With r²SCAN on HSE06 geometries, we obtain for Cr substituting for Zn (CrZn) in B4 ZnO (charge +2, spin 1, about C3v symmetry, nucleus: O with 1 Cr at 1.79 Å and 3 Zn at 2.11 Å, 1.79 Å from the atom with the most spin) a CQ(¹⁷O) of -2.14 MHz and a site spin magnetisation (Voronoi-cell integration) of 0.033 electrons.

Calculations on C substituting for O next to H in an interstitial position (C_O–H_i) in β-Ga2O3 (charge 0, spin 1/2, on the O site with 3 Ga at a mean 1.91 Å, about Cs symmetry, nucleus: O with 4 Ga at 1.87 to 2.09 Å, 2.87 Å from the atom with the most spin, mean of 2 alike) with r²SCAN on HSE06 geometries (remark: this charge is never the stable one) yield a CQ(¹⁷O) of -2.48 MHz and a site spin magnetisation (Voronoi-cell integration) of 0.029 electrons.

With r²SCAN on HSE06 geometries, we obtain for C on O's site next to interstitial H in α-quartz SiO2 in P3221 (charge 0, spin 1/2, about C1 symmetry, nucleus: O with 2 Si at 1.61 Å, 3.3 Å from the atom with the most spin) a CQ(¹⁷O) of -5.21 MHz and a site spin magnetisation (Voronoi-cell integration) of 0.010 electrons.

Calculations on H in an interstitial position next to an O self-interstitial (H_i–O_i) in monoclinic InGaZnO4 in P2/m, #10 (Ga and Zn ordered in rows, charge 0, spin 1/2, about C1 symmetry, nucleus: O with 1 Ga at 1.84 Å and 2 Zn at 1.95 to 2.02 Å, 2.33 Å from the atom with the most spin) with r²SCAN on HSE06 geometries (remark: this charge is never the stable one) yield a CQ(¹⁷O) of 3.39 MHz and a site spin magnetisation (Voronoi-cell integration) of 0.203 electrons.